Simulation summary

rock salt-structured tantalum nitride (001)–molybdenum(110) interface | r2SCAN+rVV10 | contact angle: 83 degrees | spacing: 2.10 Å